Computed values

We ran r²SCAN on Ga₃CuAgNi₃ (#25) and found that its volume is 13.0 Å³/atom. We ran PBEsol on wurtzite ZnTe (P63mc) (+1% uniaxial strain along [11-20]) and found that its mean electron mass is 0.09 m_e. As measured, unstrained ZnTe (phase not stated) has an electron mass of 0.122 m_e (3.5 K, cyclotron resonance). When LiRbSe (#129) (uniaxially strained by +1.2% along [100]) is calculated with r2SCAN+D3(BJ), the volume is 26.0 Å³/atom. We ran PBEsol on Ba₂LiO₆Br (#225) and found that its shear modulus (Hill average) is 48.12 GPa, its Young's modulus (Hill average) is 122.8 GPa, its elastic constant C11 is 129.8 GPa, its elastic constant C12 is 72.30 GPa and its elastic constant C44 is 67.93 GPa. We ran SCAN on CsO₃Cl (#160) and found that its energy of formation is -0.90 eV/atom. As measured, it has a formation enthalpy of -411.7 kJ/mol (298.15 K). When AlMg₄Se₅ (#139) is calculated with BLYP (remark: doubtful: it includes the strain energy of another functional's geometry), the energy of formation is -1.20 eV/atom. When LaAg2Sn2 (I4/mmm) is calculated with r²SCAN, the computed band gap is 0.00 eV. When Sc₂BaTe₄O₁₂ (#2) (uniaxially strained by -2.4% along [100]) is calculated with r²SCAN, the onset of strong absorption (10 per μm) is 4.242 eV, the reflectance at 589 nm is 11.76 %, the refractive index at 589 nm is 2.044, the extinction coefficient at 589 nm is 0.000, the refractive index at 193 nm is 2.267 and the extinction coefficient at 193 nm is 1.246. We ran PBEsol on Al₃In₄P₄As₃ (#160) and found that its computed smallest direct gap is 0.723 eV. When Ca₂N₂S (#15) (external pressure of 2 GPa) is calculated with MS-PBEl, the computed band gap is 0.00 eV. When Ga₂STe₂ (#44) (-0.75% (100) biaxial strain) is calculated with TASK, the mean electron mass is 0.33 m_e. When WPt4 (I4/m) is calculated with PET-OMAD-S (machine-learned potential), the bulk modulus is 280 GPa. When Pd3Te8 (R-3) (+2.4% uniaxial strain along [0001]) is calculated with AM05, the density of states within about 0.4 eV of the Fermi level is 0.530 states/eV per atom. We ran PET-OMAD-S (machine-learned potential) on Sn3SiC (Ima2) and found that its bulk modulus is 77 GPa. We ran PBEsol on In₂PdRh (#221) and found that its energy of formation is -0.46 eV/atom. We ran AM05 on C2H6Zn (P21/c) and found that its mean electron mass is 1.13 m_e. We ran r²SCAN on ordered In₀.₄Ga₀.₆P₀.₈Sb₀.₂ (#8) (uniaxially strained by +1.2% along [010]) (remark: doubtful) and found that its mean electron mass is 0.08 m_e. We ran r²SCAN on Mo₄Ti₅ (#164) and found that its density of states within about 0.2 eV of the Fermi level is 1.083 states/eV per atom, its shear modulus (Hill average) is 46.34 GPa, its Young's modulus (Hill average) is 126.9 GPa, its elastic constant C11 is 223.6 GPa, its elastic constant C12 is 129.8 GPa and its elastic constant C13 is 122.2 GPa. We ran r2SCAN+rVV10 on Ge₃S₅Te (#156) and found that its density is 4.461 g/cm³, its mean distance to the nearest neighbour is 2.472 Å, its lattice constant a is 3.431 Å, its lattice constant c is 18.46 Å and its mean distance from the Ge site to its first shell of neighbours is 2.408 Å. When Mo3ReSe4Te4 (Pm) is calculated with r2SCAN+rVV10, the energy of formation is -0.37 eV/atom. We ran SevenNet-l3i5 (machine-learned potential) on Sn₄Pd₄EuSr (#99) (remark: without LO-TO splitting) and found that its top optical phonon is 171 cm-1. When Pd₁₈Ta₂InCd₃ (#107) is calculated with r2SCAN+SOC, the computed band gap is 0.00 eV. When YCuSe2 (C2/m) is calculated with LDA (remark: doubtful: it includes the strain energy of another functional's geometry), the energy of formation is -1.22 eV/atom. We ran SCAN0 on PbSnMgTe3 (Imm2) (+3% biaxial strain in the (100) plane) and found that its computed smallest direct gap is 1.792 eV.